DFT results

IrP2 (P21/c), reaction: uptake_O2; the RPA on a reaction (on r2SCAN's orbitals); RPA energy released on O2 uptake 4.91 eV per molecule
ordered Hf0.5Zr0.5Se (Pmmn, orthorhombic); HSE06 with spin-orbit coupling; momentum-space separation Δk of the Weyl nodes nearest the Fermi energy from HSE06 0.00 Å⁻¹; common logarithm of the number of conduction electrons per cubic centimetre at 300 K at the HSE06 level 19.2
YAgTa2Te6 (P3); r2SCAN+rVV10 (remark: the magnetic order is undecided); magnetic moment 0.00 μB per atom
Zr2Li7O9 (Cm, monoclinic); G0W0@r2SCAN; smallest direct quasiparticle gap from G0W0 on top of r2SCAN 6.03 eV; energy of the minimum direct gap above Eg in r²SCAN-based G₀W₀ 0.34 eV
CuNiW2 (I-4m2, tetragonal); r2SCAN; D_calc 14.99 g cm⁻³; formation energy ΔEcp relative to the most competing phases 376 meV per atom; cohesive energy 5.77 eV atom⁻¹; DOS at EF 1.07 per eV per atom
CrTi3N (Pm-3m, cubic); r2SCAN; formation energy per atom -0.76 eV atom⁻¹
SnZnO (P1, triclinic); r2SCAN+rVV10; formation energy per atom -1.06 eV atom⁻¹
SnPbMn6 (P-6m2, hexagonal); r2SCAN; compression modulus 67 GPa
ordered Mg0.25Zn0.75O (Cm, monoclinic); r2SCAN; atomic volume 11.8 Å3/atom
CrMg5As4 (P-3m1, trigonal); r2SCAN+rVV10; D_calc 3.90 g cm⁻³; formation energy ΔEcp relative to the most competing phases 63 meV per atom; DOS at EF 0.08 per eV per atom
AlSb (F-43m); r2SCAN+rVV10; D_calc 4.23 g cm⁻³; formation energy ΔEcp relative to the most competing phases -232 meV per atom; cohesive energy 3.50 eV atom⁻¹; vs observed: density 4.22 g/cm³ (zincblende), cohesive energy 160 kcal/mol (ZnS type, atomization enthalpy at 298 K, thermochemical cycle)
ordered CoIn0.5Al0.5O3 (P21/c, monoclinic); r2SCAN+U; atomic volume 10.5 Å3/atom